DFT results

At the HSE06 (partly with r2SCAN force constants) + Boltzmann transport (3- and 4-phonon and isotope scattering) level, 3C-SiC [No. 216] (remark: only informally compared with measurements) shows a phononic thermal conductivity kph at 200 K of 1010 W/(m K), a phononic thermal conductivity kph at 300 K of 541 W/(m K), a phononic thermal conductivity kph at 400 K of 364 W/(m K) and a phononic thermal conductivity kph at 600 K of 220 W/(m K). Experiment gives it a thermal conductivity of 490 W/(m K) (β (3C), single crystal, 300 K).